Q: What does PET-MAD-S 1.6+D3(BJ) (machine-learned potential) give for AgCu2PS4 (Pmn21) (+0.8% uniaxial strain parallel to [010])?
A: The E_strain is 0.220 meV per atom and the uniaxial stress (+ tensile, − compressive) is 0.505 GPa.

Task: estimate the HSE06 result for Sc2HfPd (P4/mmm).
Answer: calculated energy band gap 0.0 eV

Task: estimate the LDA result for magnesium telluride (MgTe) (F-43m) (+0.8% equibiaxial strain in (001)).
Answer: E_strain 0.414 meV per atom and average in-plane stress (σxx + σyy)/2 (tensile > 0) 0.271 GPa

Q: What does HSE06 give for Zn2Cd2OTe3 (C2)?
A: The calculated lowest direct band-gap energy E_dir is 0.860 eV.

Q: What does HSE06 give for Sc3YO6 (P3m1)?
A: The calculated lowest direct band-gap energy E_dir is 5.671 eV.

Task: estimate the PBEsol result for Ru4CuAl5 (P-6m2).
Answer: min. optical phonon freq. at Γ (imag. as negative) 58.63 1/cm, phonon-limited in-plane resistivity ρab at room temperature 20.64 μΩ cm, phonon-limited resistivity along the c axis at room temperature 5.654 μΩ cm, λep 0.306 and electron mean free path at room temperature 9.896 nm

Task: estimate the r2SCAN-L result for Al4SnSiTe2 (I-4).
Answer: heat of formation -0.2 eV/atom

Q: What does r2SCAN give for RbRhSe2 (R-3m)?
A: The atomic volume is 24 A^3/atom.

Q: What does PBEsol give for Li3Au3H4F2 (Cm) (remark: doubtful)?
A: The total (electronic + ionic) dielectric constant is 16.

Task: estimate the LAK result for WMoRu4Rh2 (Amm2) (in the WMoRu4Ag2 lattice).
Answer: DOS within ~0.2 eV of EF 0.639 states/eV per atom

Q: What does r2SCAN give for Zr6GaSb (Pm-3) (in the Ta6GaSb lattice)?
A: The λep is 1.020 and the electron mean free path at room temperature is 1.652 nm.

Q: What does r2SCAN+rVV10+SOC give for BaCu2 (Cmmm)?
A: The DOS within ~0.4 eV of EF is 0.437 states/eV per atom.

Q: What does r2SCAN+D3(BJ)-ATM give for TiNb2Au9 (P-3m1)?
A: The magnetic moment per atom is 0.6 μ_B/atom.

Task: estimate the PBEsol result for Ca4BiSe2I (I4/mmm) (remark: doubtful).
Answer: average electronic part of the relative permittivity 7.688 and directionally averaged long-wavelength refractive index 2.773

Q: What does r2SCAN+rVV10 give for Mg2Zn3O5 (Imm2)?
A: The directionally averaged hole effective mass (harmonic mean) is 1.232 m₀.

Q: What does r2SCAN+D3(BJ) give for NbSnS2Se2 (P-6m2)?
A: The atomic volume is 22 A^3/atom.

Q: What does PBEsol give for MgCdZn4Se2Te4 (C222) (remark: doubtful)?
A: The total (electronic + ionic) dielectric constant is 11.

Q: What does HSE12 give for In4PN2Sb (P-4m2)?
A: The DOS within ~0.2 eV of EF is 0.178 states/eV per atom.

Task: estimate the HSE06 result for RhCuAl3 (I4mm) (in the AgCuAl3 lattice).
Answer: calculated energy band gap 0.0 eV

Q: What does HSE06 give for TiTaAl2 (Cmmm)?
A: The DOS within ~0.2 eV of EF is 0.459 states/eV per atom and the average vF is 5.394 10⁵ m/s.

Q: What does r2SCAN give for BaAuCd3 (I4mm)?
A: The DOS within ~0.2 eV of EF is 0.582 states/eV per atom.

Task: estimate the PET-MAD-S 1.6 (machine-learned potential) result for 2H-gallium monoarsenide.
Answer: min. optical phonon freq. at Γ (imag. as negative) 63.29 1/cm

Task: estimate the PBEsol result for FePt2Rh (I-4m2) (at 4 GPa).
Answer: DOS within ~0.2 eV of EF 1.226 states/eV per atom, average vF 2.732 10⁵ m/s, electron spin polarization in an energy window around EF 4.78 % and largest local magnetic moment (spin contribution) 3.004 μ_B

Q: What does r2SCAN give for W3SiGe5 (C2) (+5.4% shear strain between [001] and [010])?
A: The min. optical phonon freq. at Γ (imag. as negative) is 111.2 1/cm.